First-principles data

* a-In-Ga-O (cation ratio In:Ga = 1:1), In atom (neighbours O at 2.11, 2.13, 2.13, 2.18, 2.31 and 2.35 Å; nearest metal Ga at 3.09 Å), quenched structure 6, no defects: LAK ΔSCF on r²SCAN geometries (remark: not checked against measurements; a learned potential made the glass) core-level In 3d binding-energy shift (relative to its element's mean in the defect-free film) -0.31 eV
* reaction Hf(cyclo[C(CH2)CHCHCHCH])* → Hf* + cyclo[C(CH2)CHCHCHCH]* on Hf/N-terminated HfN(100): r²SCAN+rVV10//rev-vdW-DF2 (remark: this method puts whole depositions too far uphill) reaction energy (each species adsorbed separately) 1.00 eV
* β-Si3N4(0001) with 6.0 NH2 and 6.0 NH per nm², etch step (*N)2(*NH)SiCl + HF(g) → (*N)2SiClF···*NH2 (HF adding across the Si-N back bond (to *NH)), 1.50 nm² cell: HSE06-D3(BJ)//r²SCAN+rVV10 with a ωB97M-V cluster correction (remark: not checked against measurements) adsorption energy before reaction (negative if bound) -0.77 eV
* coherent periodic TiO2/SiO2 multilayer in the anatase structure with (100)-oriented layers, (m, n) = (2, 2) cation layers, stress σ = 0, space group P2/m: DD-PBE0 on r²SCAN+rVV10 geometries (remark: not checked against measurements) theoretical band gap 5.0 eV